formula & case & method & remark & result \\
\hline
NH$_{2}$/NH-terminated β-Si$_{3}$N$_{4}$(0001) (6.0 and 6.0 nm⁻², respectively) & reaction Ga-N-H* + TiCl4 → Ga-N-TiCl3* + HCl (next cycle's ligand exchange; following N-H* + GaMe3 → N-GaMe2* + CH4 and then N-GaMe2* + NH3 → N-GaMe(NH2)* + CH4 and then N-GaMe(NH2)* + NH3 → N-Ga(NH2)2* + CH4; the grafted Ga is bonded to one N and one NH2 of the surface), periodic cell with a 1.50 nm² cross section & HSE06-D3(BJ)//r2SCAN+rVV10 & r2SCAN+rVV10 missed its lab check on barriers; a higher saddle may lie on the way & E(TS) − E(adsorbed reactants) 0.89 eV; TS energy relative to isolated reactants -1.29 eV; back-reaction barrier from the surface-bound products 0.15 eV \\
transition state in the aqueous cleavage of the Sn-O bond of Sn(OH)3-OGa(OH)2(H2O) (a cluster model of an oxide of In, Ga, Zn or Sn, such as IGZO or ITO) by acid hydrolysis with H3O⁺ & 3 further explicit waters, etchant at 1 mol/L, hydrolysis; at this point: Sn-O breaks & ωB97M-V/SMD//B3LYP-D4 & - & WBI of the Sn–O bond to the leaving group 0.05; intrinsic atomic orbital partial charge on the central tin atom 1.99 e; IAO charge q(O) of the leaving atom -0.85 e \\
amorphous Al$_{2}$O$_{3}$ with an amorphous ZrO$_{2}$ overlayer & O vacancy (charge +1; spin moment 1 μB; 1.8 Å into the amorphous ZrO2 from the interface; nearest its centre are O at 2.0 Å, Zr at 2.2 Å and O at 2.3 Å) in a stack & PBEsol on HSE06 geometries & atoms' shifts narrowly missed their lab check; one small model of the interface & defect-induced initial-state O 1s CLS of a single atom at 2.0 Å from the centre of the defect 0.47 eV; defect-induced initial-state Zr 3d CLS of a single atom at 2.2 Å from the centre of the defect -0.09 eV; initial-state O 1s core-electron binding energy shift (ΔCEBE) induced by the defect on one atom lying 2.3 Å from its centre, the lower in value of 2 classes at that radius 0.46 eV; initial-state ΔBE(O 1s) due to the defect (single atom, higher ΔBE of 2 site types 2.3 Å from defect center) 0.52 eV; defect-induced initial-state Zr 3d CLS of a single atom at 2.3 Å from the centre of the defect 0.25 eV; defect-induced initial-state O 1s CLS of a single atom at 2.4 Å from the centre of the defect 0.66 eV \\
Ga$_{2}$O$_{3}$ in the amorphous state & mean spectrum of 8 random O atoms, defect-free, melt-quenched sample 6, broadened by 1 eV, energy scale aligned to the experimental peak of ZnO & r2SCAN with a full core hole & such values missed their lab check; a learned potential made the glass & rising-edge energy at 0.25 Mb in the O K-edge absorption spectrum 532.79 eV; center of mass of the O K-edge XAS spectrum between 528 and 548 eV 538.81 eV; energy position of peak 1 of 2 in the O K-edge X-ray absorption near-edge structure 534.8 eV; photon energy of O K-edge absorption peak 2 of 2 537.3 eV \\